Computed values

With DFT-HSE06, we obtain for Ti on Zr's site next to a vacancy of O in monoclinic ZrO2 in P21/c (charge 0, spin 1, on the O site with 3 Zr at a mean 2.09 Å, about C1 symmetry, nucleus: Zr with 6 O at 2.04 to 2.16 Å, 4.14 Å from the atom with the most spin) (remark: hardly checked against measurements for such a metal; the isotropic part lacks core polarization) a ⁹¹Zr anisotropic hyperfine coupling constant b (A∥ = a + 2b) of -3.86 MHz.
Calculations on the reaction SiH2Cl2(g) → SiH2Cl* + Cl* (dissociative adsorption; SiH2Cl goes to the Ga atom and Cl to the N atom) at two top atoms that face each other across a trough (bare Ga and bare N) on bare GaN(10-10) surface (surface cell area 1.32 nm²) with RPBE//r2SCAN+rVV10 (remark: r2SCAN+rVV10 missed its lab check on barriers; a lower path may exist) yield a surface reaction barrier from the adsorbed reactant, E_act of 2.71 eV, an apparent activation energy (TS relative to the separated reactants) of 2.92 eV, a backward reaction barrier of 0.87 eV and an overall reaction barrier, maximum energy rise from any state to a subsequent state of 2.92 eV.
With HSE06 on r2SCAN+rVV10 geometries, we obtain for a Pca2_1 HfO2 (011) slab in vacuum (4 cation layers) (P ∥ c, OH⁻(ads) on the P+ face and H⁺(ads) on the P− face, 1 of each per 37 Å² cell) (remark: not checked against measurements; the bare film is only metastable) an E(products) − E(reactants) per pair of charges put on the faces when the bare slab takes up H2O of -3.210 eV.
With r2SCAN+rVV10, we obtain for the reaction Si-H* + Mg(EtCp)2 → Si-Mg(EtCp)* + EtCpH (ligand exchange on a hydrogen-ended surface) on Si(100)-(2×1), with one H on each dimer atom (1.18 nm² cell) (remark: its k-points omit Γ, so the gap may be too wide) a lowest unoccupied eigenvalue of the final-state slab (E_vac = 0, any gas-phase product removed) of -3.19 eV.